Simulation summary

scalar-relativistic MP2 run on isolated neutral Ti–Y atom pair, energies in the center-of-mass system, collision at zero impact parameter, lowest state found (remark: not checked against measurements; far from CCSD(T), as second order isn't enough) finished: minimum internuclear distance at a collision energy of 10 eV = 1.514 Å, minimum internuclear distance at a collision energy of 30 eV = 1.305 Å
scalar-relativistic Hartree-Fock run on isolated neutral Y–Tl atom pair, energies in the center-of-mass system, collision at zero impact parameter, lowest state found (remark: not checked against measurements; lacks spin-orbit coupling, which matters here) finished: minimum internuclear distance at a collision energy of 1 eV = 2.440 Å, minimum internuclear distance at a collision energy of 3 eV = 2.237 Å, minimum internuclear distance at a collision energy of 10 eV = 1.915 Å, minimum internuclear distance at a collision energy of 30 eV = 1.590 Å, minimum internuclear distance at a collision energy of 100 eV = 1.254 Å
scalar-relativistic r2SCAN run on an isolated pair of neutral P and Cl atoms, lowest electronic state found, head-on collision, by centre-of-mass energy (remark: not checked against measurements) finished: minimum internuclear distance at a collision energy of 1000 eV = 0.4284 Å, minimum internuclear distance at a collision energy of 3000 eV = 0.2632 Å
scalar-relativistic LDA run on an isolated pair of neutral Ag and Te atoms, lowest electronic state found, head-on collision, by centre-of-mass energy (remark: not checked against measurements) finished: minimum internuclear distance at a collision energy of 1 eV = 1.931 Å, minimum internuclear distance at a collision energy of 3 eV = 1.852 Å, minimum internuclear distance at a collision energy of 10 eV = 1.688 Å, minimum internuclear distance at a collision energy of 30 eV = 1.479 Å, minimum internuclear distance at a collision energy of 100 eV = 1.221 Å, minimum internuclear distance at a collision energy of 300 eV = 0.979 Å